DFT results

Within RPA@r2SCAN, NaCaSCl (R3m) is found to have a formation enthalpy of -2.18 eV atom⁻¹.

Al3Ga4P3Sb4 (R3m) was studied in SevenNet-l3i5 (machine-learned potential), where its volume per atom equals 25.7 A^3/atom.

Within DFT-r2SCAN, Au2Mn (Immm) (on the lattice of MnPt2) is found to have a magnetic moment per atom of 1.38 μB/atom. As measured, unstrained Au2Mn (I4/mmm) has a saturation moment per atom of 1.16 μB (in a saturating field, field-induced ferromagnetic state, above 20 kOe).

VZr2C3 (I4/mmm) was studied in DFT-PBEsol (remark: without LO-TO splitting), where its ω_max(Γ) equals 749 cm^-1.

Within DFT (LDA), ordered MgTe0.25Se0.75 (Pm-3m) (+1% biaxial strain in the (111) plane) is found to have a calculated electronic band gap of 0.99 eV.

Within DFT-r2SCAN, Ga3AlN2As2 (P3m1) is found to have a cell length a of 3.596 Å, a c-axis lattice parameter of 11.92 Å, a mass density of 5.151 g/cm3 and a mean NN distance of 2.112 Å.

GaS (gallium(II) sulfide) (Pnnm) was studied in AM05, where its average ε_∞ equals 6.939 and its direction-averaged n(0) equals 2.634. In the lab, GaS (P63/mmc) shows a refractive index of 2.715 (at 633 nm). In the lab, GaS (hexagonal, P63/mmc) shows an electronic permittivity of 5.3 (along c).

Ga2Cu2CaSr (P-3m1) was studied in PET-OMAD-S (machine-learned potential), where its volume per atom equals 21.4 A^3/atom.

Within DFT-r2SCAN, V2BaP2 (I4/mmm) is found to have a formation enthalpy of -0.99 eV atom⁻¹.

Within HSE06+D3(BJ), C2F6S (P21/m) (at 3 GPa) is found to have a calculated electronic band gap of 6.84 eV.

ordered Mo1.5W1.5Pt (R32) (on the lattice of Ta3Mo3Pt2) was studied in DFT-r2SCAN (remark: without LO-TO splitting), where its ω_max(Γ) equals 218 cm^-1.

Within DFT-PBEsol, AlIn2Ti3 (P4/mmm) is found to have a calculated electronic band gap of 0.00 eV.